Within transition-state theory on HSE06-D3(BJ)//r2SCAN+rVV10, (cyclopentadienyl)trimethoxohafnium adsorbed on a full inhibitor layer of acetic acid (bound by AcOH + OH* → C2H3O2* + H2O; 3.4 per nm²), less one molecule per cell, on OH-terminated amorphous SiO₂ (4.1 OH nm⁻²) (1.45 nm² slab cell, gas phase at 10 Pa) (remark: not checked against measurements; one patch of a glass that a learned potential made; the slab has a lower form; with estimated vibrations) is found to have a log10 of the equilibrium fractional coverage of the molecular (non-dissociated) precursor state at 250 °C, ignoring its reactions of -8.2.